Calculated properties

Calculations on Mn on Zn's site in zinc-blende ZnSe (space group F-43m) with DFT (r2SCAN) yield a distance from the Mn atom to its nearest neighbour, Se (charge 0) of 2.52 Å and a displacement of the Mn atom from the lattice site (charge 0) of 0.02 Å.